* tetragonal SiPdGe (space group #129): rSCAN (remark: doubtful: it includes the strain energy of another functional's geometry) formation energy per atom 0.02 eV atom⁻¹
* CoPd3Cu2Sn6 (space group P-3m1): MACE-MPA-0 (machine-learned potential) formation energy per atom -0.27 eV atom⁻¹
* tetragonal ZrNbO4 (space group #115): SevenNet-0 (machine-learned potential) formation energy per atom -2.81 eV atom⁻¹
* Y12Ni6Pb (space group Im-3): DFT (PBE) formation energy per atom -0.39 eV atom⁻¹
* cubic Co6NiAg6Si2 (space group #227): DFT (PBE) formation energy per atom 0.36 eV atom⁻¹
* tetragonal Pb2HfTaO6 (space group #123): SevenNet-0 (machine-learned potential) formation energy per atom -2.33 eV atom⁻¹
* Na2SrSnO4 (space group P-6m2): DFT (PBEsol) (remark: doubtful: it includes the strain energy of another functional's geometry) formation energy per atom -1.85 eV atom⁻¹
* orthorhombic BaNiZn (space group #62): DFT (PBE) formation energy per atom -0.09 eV atom⁻¹
* monoclinic ordered Ge0.25Si0.75O2 (space group #12): DFT (r2SCAN) (remark: doubtful: it includes the strain energy of another functional's geometry) formation energy per atom -2.63 eV atom⁻¹
* tetragonal NbRuCo2 (space group #123): DFT (PBE) formation energy per atom -0.16 eV atom⁻¹
* TaTiS2Se2, two-dimensional (2D) nanosheet: PW91 (remark: doubtful: it includes the strain energy of another functional's geometry) formation energy per atom -1.01 eV atom⁻¹
* monoclinic HgNiP2O7 (space group #15): PBE+U formation energy per atom -2.08 eV atom⁻¹